{"formula": "InGaZnO4 (amorphous)", "case": "Zn atom (bonded to 4 O; 2.71 Å from the defect) at an O vacancy (charge 0; the missing O was bonded to 1 Ga and 2 Zn; nearest metals Zn at 1.6 Å, Ga at 1.7 Å, Zn at 1.8 Å, Zn at 2.7 Å and Zn at 3.3 Å)", "xc": "DFT-r2SCAN", "remark": "not checked against measurements; a learned potential made the glass; with the core hole its sign may differ", "ΔE_B(Zn 1s, initial state) with respect to the pristine-film Zn average [eV]": 0.12, "initial-state zinc 1s core-electron binding energy minus that of the same atom without the defect [eV]": 0.19}